1. Al6AsP2Sb3 [Cm]: DFT-PBE mass density 3.573 g/cc, mean nearest-neighbor separation 2.483 Å, cell length a 7.219 Å, unit cell dimension b 12.51 Å, unit-cell parameter c 7.247 Å, interaxial angle β in the conventional cell 109.4 deg